Y2Sc2InN5 (I4/mmm) by PET-OMAD-S (machine-learned potential) => lowest zone-center optical phonon frequency (negative if imaginary) 98.83 cm^-1
PdNi3 (Cmmm) by PW91 => lowest zone-center optical phonon frequency (negative if imaginary) 67.20 cm^-1
W3SeO12 (Pmmm) by MACE-MPA-0 (machine-learned potential) => lowest zone-center optical phonon frequency (negative if imaginary) -314.6 cm^-1
ordered GaTe0.5Se0.5 (R3m), -1.5% biaxial strain in the (0001) plane by PBE+D3(BJ) => lowest zone-center optical phonon frequency (negative if imaginary) 49.28 cm^-1
NaAgGeO3 (Pmm2) by MACE-MPA-0 (machine-learned potential) => lowest zone-center optical phonon frequency (negative if imaginary) 37.65 cm^-1
Sb2Te3 (R-3m), -1.5% biaxial strain in the (0001) plane by MACE-MPA-0+D3(BJ) (machine-learned potential) => lowest zone-center optical phonon frequency (negative if imaginary) 55.21 cm^-1
TaNb2VN4 (R3m) by PET-OMat-S (machine-learned potential) => lowest zone-center optical phonon frequency (negative if imaginary) 84.28 cm^-1
InAgO (P4/mmm) by SevenNet-0 (machine-learned potential) (remark: doubtful: it relaxed to a cell whose proportions differ from the given one's by over 8%) => lowest zone-center optical phonon frequency (negative if imaginary) -44.81 cm^-1